{"formula": "unsupported 6-cation-layer (001) slab cleaved from ferroelectric o-HfO₂ (Pca21)", "case": "polar axis along c, 1×2 supercell (52 Å²) with 2 OH⁻ adsorbed on the positive surface and 2 H⁺ on the negative surface, 2 Al substituting for Hf and 1 oxygen vacancy, dopants in the outermost cation layer of the positive polar surface", "xc": "LDA on r²SCAN+rVV10 geometries", "remark": "not checked against measurements; includes a lasting rearrangement of the host", "solution energy relative to corundum and monoclinic HfO₂ [eV per Al]": 0.292}
{"formula": "unsupported 6-cation-layer (001) slab cleaved from ferroelectric o-ZrO₂ (Pca21)", "case": "polar axis along c, 1×2 supercell (53 Å²) with 2 OH⁻ adsorbed on the positive surface and 2 H⁺ on the negative surface, 2 Al substituting for Zr and 1 oxygen vacancy, dopants in the outermost cation layer of the positive polar surface", "xc": "r²SCAN on r²SCAN+rVV10 geometries", "remark": "not checked against measurements; includes a lasting rearrangement of the host", "solution energy relative to corundum and monoclinic ZrO₂ [eV per Al]": 0.280}